Simulation summary

Calculations on the Ga_Sn defect (site 3 of 4) in Sn₄Si₄CGe₇ [Cm, #8] (x_Ga = 12.5%) with HSE yield a theoretical HOMO-LUMO gap of 0.000 eV.

With DFT-LDA, we obtain for the P_Se defect (site 3 of 4) in a sheet of VPtSe₄ (x_P = 12.5%) a theoretical HOMO-LUMO gap of 0.000 eV.

With GGA-PBEsol, we obtain for a neutral Se vacancy (site 2 of 4) in MgPbSn4Se6 [P2/m] (24-atom cell) a theoretical HOMO-LUMO gap of 0.000 eV.

With DD-r2SCANH, we obtain for the Bi_Se defect (site 1 of 2) in BeCdSe₂ [Pna2₁, #33] (on 1 of 16 sublattice sites) a theoretical HOMO-LUMO gap of 1.166 eV, a total spin moment m_s of the cell of 1 μ_B and a maximum local spin moment of 0.208 μ_B.

With r²SCAN, we obtain for a neutral S vacancy in PdGeS [Pca21] (24-atom cell) a theoretical HOMO-LUMO gap of 0.000 eV.

Calculations on the neutral Mo_Li defect in Li₂MoOF₅ [Cm, #8] (27 atoms per supercell) with HSE yield a theoretical HOMO-LUMO gap of 0.189 eV, a total spin moment m_s of the cell of 6 μ_B and a maximum local spin moment of 2.506 μ_B.

With r2SCAN50, we obtain for a neutral P-on-Ga antisite in GaAlP2 [P21/m] (32-atom cell) a theoretical HOMO-LUMO gap of 1.877 eV.

With GGA-PBEsol, we obtain for a neutral Ga vacancy (site 1 of 4) in Ga2Al2As3Sb [Cm] (48-atom cell) (remark: doubtful: the moment doesn't fit the electron count, so bands are partly filled on this k-mesh) a theoretical HOMO-LUMO gap of 0.000 eV.

Calculations on the S_Te defect in Cd₃HgSe₂Te₂ [Cmm2, #35] (on 1 of 8 sublattice sites) with GGA-PBEsol yield a theoretical HOMO-LUMO gap of 0.048 eV.

With DFT-LDA, we obtain for the Pt_Ge defect in Ge (on 1 of 32 sublattice sites) a theoretical HOMO-LUMO gap of 0.000 eV.

With revM06, we obtain for CaRuO₄ [I4₁, #80] a theoretical HOMO-LUMO gap of 4.116 eV and a maximum local spin moment of 1.230 μ_B.

With DFT-LDA, we obtain for the Cu_Cd defect (site 2 of 2) in CdZnO₂ [Cm, #8] (x_Cu = 12.5%) a theoretical HOMO-LUMO gap of 0.000 eV.

With MS0, we obtain for the neutral V_In defect (site 2 of 6) in In₆P₂AsSb₃ [Pmm2, #25] (24 atoms per supercell) a theoretical HOMO-LUMO gap of 0.000 eV.

With HSE, we obtain for a neutral P vacancy (site 4 of 5) in In7P5Sb2 [P1] (28-atom cell) a theoretical HOMO-LUMO gap of 0.000 eV.

Calculations on the Bi_Ge defect in Zn₂Ge₂PAs₃ [C2, #5] (on 1 of 8 sublattice sites) with r2SCAN-L yield a theoretical HOMO-LUMO gap of 0.000 eV.

Calculations on a neutral Mg vacancy in MgMnO2 [C2/m] (32-atom cell) with HSE yield a theoretical HOMO-LUMO gap of 1.648 eV, a total spin moment m_s of the cell of 2 μ_B and a maximum local spin moment of 4.394 μ_B.